Task: estimate the LDA result for orthorhombic ordered In0.6Al0.4P0.6As0.4 (Imm2) (remark: without LO-TO splitting).
Answer: top zone-centre optical mode 416 cm-1

Q: What does r2SCAN+D3(BJ)-ATM give for trigonal HfTi2SiC4 (P3m1) (under biaxial strain of -0.8% in the (0001) plane) (remark: without LO-TO splitting)?
A: The top zone-centre optical mode is 838 cm-1.

Q: What does PBEsol give for tetragonal GaAl2Sb3 (I-4m2) (at 1 gigapascals) (remark: without LO-TO splitting)?
A: The top zone-centre optical mode is 340 cm-1.

Task: estimate the r2SCAN result for orthorhombic CaSiO3 (calcium metasilicate) (P212121) (remark: without LO-TO splitting).
Answer: top zone-centre optical mode 1073 cm-1